We ran PBE on Ga5AlPN2As3 [Pm] (remark: doubtful: it includes the strain energy of another functional's geometry) and found that its E$_{mix}$ (ref. Ga$_{5}$AlP$_{3}$As$_{3}$ and Ga$_{5}$AlN$_{3}$As$_{3}$, both Pm) is 56.36 meV/atom.